A (10-10) film of PdAuSn2 (~15 Å thick, outermost Sn replaced by Sb) was studied in DFT-PBEsol (remark: doubtful), where its near-Fermi-level density of states (DOS, window half-width ≈ 0.2 eV) equals 0.500 states/eV per atom.
cubic FeRu (space group Fd-3m, no. 227) was studied in optB88-vdW (remark: not the ground state), where its near-Fermi-level density of states (DOS, window half-width ≈ 0.2 eV) equals 1.235 states/eV per atom, its spin polarization P close to the Fermi level equals 11.95 % and its maximum local spin moment equals 2.034 μB.
Within DFT (LDA), the (11-20) surface of FePd (space group R-3m) (6.8 Å film) is found to have a near-Fermi-level density of states (DOS, window half-width ≈ 0.2 eV) of 1.054 states/eV per atom, a spin polarization P close to the Fermi level of -56.46 % and a maximum local spin moment of 3.182 μB.
Within AM05, the (110) surface of L10 FeNi (space group P4/mmm) (8.7 Å film) is found to have a near-Fermi-level density of states (DOS, window half-width ≈ 0.2 eV) of 0.876 states/eV per atom, a spin polarization P close to the Fermi level of -56.40 % and a maximum local spin moment of 2.925 μB.
BaSb2 (space group C2/m) was studied in DFT-PBE, where its near-Fermi-level density of states (DOS, window half-width ≈ 0.2 eV) equals 0.268 states/eV per atom and its avg. Fermi velocity v_F equals 5.062 10⁵ m/s.
Within DFT-PBEsol, the (11-20) surface of Ge2SiC (space group P3m1) (8.8 Å film) is found to have a near-Fermi-level density of states (DOS, window half-width ≈ 0.2 eV) of 0.106 states/eV per atom.
hexagonal ZnAg3 (space group P63/mmc, no. 194) was studied in DFT-r2SCAN, where its near-Fermi-level density of states (DOS, window half-width ≈ 0.2 eV) equals 0.249 states/eV per atom.
Within r²SCAN+rVV10, the (001) orthorhombic Hf2NbN3 surface (space group Cmcm, no. 63) (8.9 Å thick film) is found to have a near-Fermi-level density of states (DOS, window half-width ≈ 0.2 eV) of 0.385 states/eV per atom.
Within DFT-PBEsol, the (11-20) trigonal PbSi2Ge3 surface (space group P3m1, no. 156) (6.2 Å thick film) is found to have a near-Fermi-level density of states (DOS, window half-width ≈ 0.2 eV) of 0.370 states/eV per atom.
A sheet of AgSiF6 (space group P-1) (1 layer) was studied in PBE+D3, where its near-Fermi-level density of states (DOS, window half-width ≈ 0.2 eV) equals 0.646 states/eV per atom.
Within r²SCAN+SOC, the (11-20) surface of SrAlGe (space group P-6m2) (12.9 Å film) is found to have a near-Fermi-level density of states (DOS, window half-width ≈ 0.2 eV) of 0.319 states/eV per atom.
the (010) orthorhombic ZrGa2 surface (space group Cmmm, no. 65) (13.0 Å thick film) was studied in DFT-PBEsol, where its near-Fermi-level density of states (DOS, window half-width ≈ 0.2 eV) equals 0.353 states/eV per atom.